Task: estimate the optB88-vdW//r²SCAN+rVV10 result for the reaction O-H* + GaCl3 → O-GaCl2* + HCl at a full inhibitor layer of aniline (bound by aniline + OH* → C6H6N* + H2O; 4.2 per nm²) on OH-terminated amorphous HfO$_{2}$ (6.7 OH nm⁻²) (1.19 nm² supercell) (remark: not checked against measurements; one patch of a glass that a learned potential made).
Answer: E$_{TS}$ − E(separated reactants) 0.42 eV, activation energy E$_{a}$ referenced to the adsorbed state 1.50 eV, transition-state energy difference between the inhibited and uninhibited surfaces (inhibited − uninhibited, each at its best site) 1.51 eV, adsorbed-product state energy with respect to the isolated reactants 0.36 eV and reaction energy between isolated reactants and isolated products -0.19 eV

Task: estimate the r²SCAN+rVV10 result for the reaction MoCl5 → MoCl4* + Cl* at a full inhibitor layer of benzaldehyde (bound by benzaldehyde → benzaldehyde*; 2.2 per nm²), less one molecule per cell, on bare TiN(100) (1.78 nm² cell) (remark: not checked against measurements; an unconfirmed saddle; other bonds change too; the inhibitors move aside, over an unknown barrier).
Answer: E$_{TS}$ − E(separated reactants) -4.93 eV, activation energy E$_{a}$ referenced to the adsorbed state 0.76 eV and transition-state energy difference between the inhibited and uninhibited surfaces (inhibited − uninhibited, each at its best site) 0.70 eV